* supported Sb_2 cluster on W(110) with a half-monolayer (2×1) adlayer of O in 3-fold hollows, lowest flat-lying form: r2SCAN+rVV10 shortest Sb-Sb bond length in the cluster 2.91 Å, nearest-neighbour distance to surface W 2.75 Å, Q_Bader of the cluster -0.05 e, net spin magnetisation of the cluster by Hirshfeld partitioning 0.0 Bohr magnetons, binding energy of the cluster to the surface, relative to the free cluster in the same frozen geometry (positive if bound) 4.63 eV
* crystalline BAs (F-43m) containing 6.25 Mg_B impurities per hundred B sites (2.3×10²¹ cm⁻³), periodic array of neutral dopants, at the undoped r2SCAN lattice, no spin-orbit coupling: DFT-r2SCAN (remark: not checked against measurements) rigid-band E_V − E_F of the undoped host at the same hole density 0.596 eV, g(E_F) of the undoped host in the rigid-band model at equal hole concentration 6.4e+21 per eV per cm³
* 4H-SiC (space group P63mc), boron–germanium defect pair (B_{C}–Ge_{Si}), 4H polytype, charge 0, spin 1/2, on the hexagonal site of Si and the quasi-cubic site of C, about C1 symmetry, nucleus: Ge with 3 C at 1.94 to 1.99 Å and 1 B at 2.01 Å, part of the defect, 2.01 Å from the atom with the most spin: PBEsol on HSE06 geometries ⁷³Ge quadrupolar coupling constant -23.8 MHz, Voronoi atomic spin population ρ 0.050 electrons
* amorphous InGaZnO_x (In/Ga/Zn molar ratio 4/1/1), O atom (bonded to 3 In and 1 Zn; 2.89 Å from the defect) at interstitial H (charge -1; as a hydroxyl; nearest metals In at 2.6 Å, In at 2.7 Å, In at 2.8 Å, Zn at 3.2 Å and In at 3.2 Å): LAK on r2SCAN geometries (remark: such values missed their lab check; a learned potential made the glass; it may ionize in a larger cell; metals trap two of the electrons, and in HSE06 such forms are almost never as stable as charge +1) C_Q(¹⁷O) -2.55 MHz
* surface reaction CH2CC_ads → CHCC_ads + H_ads on HfN(100), Hf/N termination: r2SCAN+rVV10//rev-vdW-DF2 (remark: the same calculation in rev-vdW-DF2 missed its lab check) intrinsic activation energy of the surface step, from the adsorbed reactant 1.27 eV
* β-Ga2O3 (space group C2/m), aluminum–magnesium defect pair (Al_{Ga}–Mg_{Ga}), charge 0, spin 1/2, on the Ga site with 6 O at a mean 2.00 Å and the Ga site with 6 O at a mean 2.00 Å, about C1 symmetry, nucleus: Ga with 4 O at 1.81 to 1.86 Å, 3.23 Å from the atom with the most spin: PBEsol on HSE06 geometries e²qQ/h for ⁶⁹Ga 16.8 MHz, Voronoi atomic spin population ρ -0.002 electrons
* rhombohedral LiTaO3(10-11) slab (space group R3c), LiNbO3-type structure, 16.9 Å slab, relaxed in the 1×1 cell, a corrugated cut whose sides interlock by 0.60 Å, with O outermost on both sides: DFT-r2SCAN (remark: may depend on the slab's thickness; the slab may have begun to change phase, so it may depend on the thickness; may be a surface state) ionisation potential, lower of its 2 distinct values 4.53 eV, larger of the 2 distinct ionization energies 5.96 eV
* α-cristobalite SiO2(101) with 4.9 single Si-OH groups per nm², reaction O-Ti(C5Me5)(OMe)2* + O3 → O-Ti(OMe)2(C5Me5O3)* (oxidant's insertion; following O-H* + Ti(C5Me5)(OMe)3 → O-Ti(C5Me5)(OMe)2* + MeOH; the grafted Ti is bonded to one O of the surface), 1.63 nm² cell: transition-state theory on rev-vdW-DF2//r2SCAN+rVV10 (remark: not checked against measurements; its electronic state is in doubt; one determinant describes ozone poorly) common logarithm of the barrier-crossing frequency per free site, in s⁻¹, from the gas at 1 Torr and 100 °C 1.2, common logarithm of the barrier-crossing frequency per free site, in s⁻¹, from the gas at 1 Torr and 200 °C 1.3, common logarithm of the barrier-crossing frequency per free site, in s⁻¹, from the gas at 1 Torr and 300 °C 1.4, common logarithm of the barrier-crossing frequency per free site, in s⁻¹, from the gas at 1 Torr and 400 °C 1.5, log₁₀ of the first-order rate constant for reaction from the adsorbed state, in s⁻¹, at 100 °C 7.0, log₁₀ of the first-order rate constant for reaction from the adsorbed state, in s⁻¹, at 200 °C 8.0
* clean iridium (111) surface, ordered monolayer of the phosphonic acid C10H6F17O3P (R-PO(OH)2 → RPO3H* + ½ H2, R = 1H,1H,2H,2H-perfluorodecyl): optB88-vdW on rev-vdW-DF2 geometries (remark: this kind of calculation missed its lab check) packing density with the lowest energy per molecule among 2.24, 2.62 and 3.14 3.14 molecules/nm²
* GaAs, arsenic–tin defect pair (As_{Ga}–Sn_{Ga}), charge 0, spin 1/2, about Cs symmetry, nucleus: As with 3 Ga at 2.44 to 2.45 Å and 1 As at 2.51 Å, 2.51 Å from the atom with the most spin: DD-PBE0 on HSE06 geometries ⁷⁵As NQCC 51.6 MHz, Voronoi atomic spin population ρ 0.091 electrons
* fluorinated wurtzite ZnO(0001), with 5.6 bridging F per nm², etch step *ZnF + *O + HF(g) + H2O(g) → *ZnF-F + *O-H + H2O(g), where F is shared with Zn and Zn (HF splitting its H-F bond over ZnF and O, with H2O as the proton's relay), at a site with one O that starts bonded to Zn at 1.94, Zn at 2.01, Zn at 2.04 and Zn at 2.05 Å, 1.08 nm² cell: r2SCAN+rVV10 (remark: the polar slab has an unscreened field) equilibrium length of the product's new Zn-F bond 2.11 Å, equilibrium length of the product's new O-H bond 0.97 Å
* N-on-O substitution close to the Al2O3/Al0.25Ga0.75N(0001) heterointerface, 2.8 Å into the amorphous Al2O3 from interface 1, the Ga face, (0001), of Al0.25Ga0.75N against Al2O3, at a site bonded to 4 Al, Fermi level at the VBM of Al0.25Ga0.75N, against N2 molecules and O2 molecules: DFT-r2SCAN (remark: one site in one model; includes a wider rearrangement of the stack; its depth differs with its charge; not checked against measurements) defect formation energy in charge state +1 4.18 eV